Calculated properties

With PBEsol, we obtain for chlorine on the nitrogen site (site 1 of 4) in monoclinic Hf6ZrN7 in #12 (14.3% Cl-doped) a DOS within ~0.4 eV of EF of 0.289 states/eV per atom.

With PBEsol, we obtain for TiTaNbSi6 in P2 a DOS within ~0.4 eV of EF of 0.272 states/eV per atom.